## clean Mo(110), band of the umbrella of CH3 bonded to three Mo (mixed with the antisymmetric deformation of CH3 bonded to three Mo; one mode per cell) at the reacting site after the step GaMe3 → GaMe2* + Me*, slab model with a cell area of 1.1 nm²
PBEsol results
remark: not checked against measurements; the product may have lower forms
IR band intensity per simulation cell (electric field along the surface normal): 7.5 km/mol

## C in a subsurface interstitial site below the mixed Si–Ti terminated (131) face of C54-phase TiSi2, a < b < c setting, C coverage 1.4 nm⁻², lowest-energy site at 2.15–4.3 Å depth
rev-vdW-DF2 results
height of the carbon atom over the uppermost atoms of the pristine surface: -3.20 Å
shortest C–Si distance: 1.92 Å
Bader net atomic charge Q(C): -2.44 e

## Ir(EtCp)(CO)2 adsorbed on Ir(111) precovered with 5.6 CO per nm², 1.61 nm² cell
r2SCAN+rVV10//rev-vdW-DF2 results
remark: the same calculation in rev-vdW-DF2 missed its lab check on clean surfaces
E_ads (negative if bound): -3.23 eV

## diamond-cubic germanium [#227], gallium-phosphorus pair (Ga_{Ge}–P_{Ge}), at the measured lattice, charge 0, atom: Ge with 1 P at 2.40 Å and 3 Ge at 2.46 to 2.47 Å, 2.4 Å from the defect
r2SCAN ΔSCF results
remark: such values missed their lab check; one k-point can split like atoms by about 0.3 eV
Ge 2p core-level shift relative to the perfect crystal: 0.38 eV
initial-state component of the germanium 2p XPS chemical shift, referenced to the defect-free host: 0.34 eV
final-state contribution to the Ge 2p core-level shift relative to the perfect crystal: 0.04 eV

## amorphous InZnO_x (In/Zn = 1/1), O atom (bonded to 2 In and 2 Zn; 3.75 Å from the defect) at an O vacancy with one H 2.2 Å away (charge -1; as H on metal; the missing O was bonded to 2 In and 1 Zn; the metals nearest to the vacant site are Zn at 1.7 Å, In at 1.7 Å, In at 1.9 Å, Zn at 3.1 Å and Zn at 3.5 Å)
LAK on r2SCAN geometries results
remark: such values missed their lab check; a learned potential made the glass; it may ionize in a larger cell; metals trap two of the electrons, and in HSE06 such forms are almost never as stable as charge +1
¹⁷O quadrupolar coupling constant C_Q: -2.33 MHz

## fluorinated (-111) face of monoclinic-phase HfO2 carrying 18.3 fluorine atoms per square nanometer, C atom (bonded to 3 F and C) of intact adsorbed CF3COOH, coverage = 0.76/nm2
r2SCAN on r2SCAN+rVV10 geometries results
remark: the surface is metastable, as it has a lower form; a bond of the surface opens
initial-state Bader charge of C (no core hole): 1.97 e
Bader charge of C with the core hole (hole charge included): 0.95 e
gain in QTAIM electron population of the adsorbate due to the core hole (exaggerates the charge transfer): 0.09

## α-cristobalite SiO2(101) surface with 4.9 single silanol groups/nm², reaction O-SiHMe2* + H2O → O-SiMe2(OH)* + H2 (co-reactant's ligand exchange; following O-H* + SiH2Me2 → O-SiHMe2* + H2; the grafted Si is bonded to one O of the surface), computational cell spanning 1.63 nm^2
HSE06-D3(BJ)//r2SCAN+rVV10 with a ωB97M-V cluster correction results
remark: r2SCAN+rVV10 missed its lab check on barriers
reaction barrier with respect to the adsorbed initial state: 1.65 eV
transition-state energy relative to the separated reactants: 1.01 eV
reverse barrier height measured from the adsorbed product state: 2.45 eV

## Si dangling bond (backed by two O and one Si) with Al in place of the Si near the interface of SiO2 on Si0.75Ge0.25(110) strained to Si, 1.4 Å into the a-SiO2 from interface 1
r2SCAN results
remark: one site in one model; not checked against measurements
passivation reaction energy (negative if exothermic) exchanging atoms with fcc Al and Si (Fermi level at mid-gap of Si0.75Ge0.25): -1.47 eV